When a neutral Ge-on-Si antisite in Ti2SiGe3 (C222) (36-atom cell, from the pure elements) is calculated with r²SCAN, the formation energy is 0.14 eV.

We ran PBEsol on Ta3NbS8 (Immm) and found that its volume is 19.7 Å³ per atom.

We ran PBEsol on the (101) surface of V4Ru4Ni5 (I4/m) (10.4 Å film) and found that its density of states within about 0.2 eV of the Fermi level is 0.915 states/eV per atom.

We ran LDA on BaAl$_2$Ge$_2$(101) surface (I4/mmm, tetragonal) (d$_{slab}$ = 12.1 Å) (remark: doubtful: it includes the strain energy of another functional's geometry) and found that its surface energy is 0.89 J/m².

When a Se-for-P substitution (Se$_{P}$) (site 4 of 6) in AlB$_2$P$_3$ (P3m1, trigonal) (1/18 substitution) is calculated with vdW-DF-C09 (remark: doubtful: it includes the strain energy of another functional's geometry), the substitution energy is 0.62 eV.

We ran PBEsol on La2Pt2Si3Ge (Amm2) and found that its formation energy is -1.08 eV per atom.

We ran r²SCAN on Sn$_5$SSe$_4$(100) surface (C2/m, monoclinic) (d$_{slab}$ = 18.1 Å) (remark: doubtful: the cells may differ in a second way, such as a distortion that only some of them made, so their differences needn't come from the stated change) and found that its work function is 4.37 eV.

When RuCo$_2$CuAl$_4$(100) surface (I4/mmm, tetragonal) (d$_{slab}$ = 9.8 Å) is calculated with HSE06, the calculated band gap is 0.00 eV.

We ran N12 on a neutral Rh vacancy (V$_{Rh}$) (site 1 of 4) in Nb$_2$Rh$_9$Zn (P4/mmm, tetragonal) (48-atom supercell) and found that its density of states within about 0.4 eV of the Fermi level is 0.925 states/eV per atom.

When MgLi$_2$SiSTe$_3$ (Cm, monoclinic) is calculated with PBEsol, the density is 3.716 g/cm³, the mean distance to the nearest neighbour is 2.397 Å, the lattice constant a is 8.311 Å, the lattice constant b is 8.597 Å, the lattice constant c is 7.203 Å and the β of the conventional cell is 123.3 °.

When UCu2As2 (P-3m1) is calculated with r²SCAN, the density of states within about 0.4 eV of the Fermi level is 0.530 states/eV per atom, the spin polarisation near the Fermi level is 70.80 % and the largest spin moment on one atom is 2.136 μB.

When Co$_2$RhNiAgAl$_5$ (Amm2, orthorhombic) is calculated with MACE-MPA-0 (machine-learned potential) (remark: doubtful: the cell and its end members may not have kept one structure), the energy of mixing from Co2RhNi2Al5 and Co2RhAg2Al5 in the Amm2 structure is 15.48 meV/atom.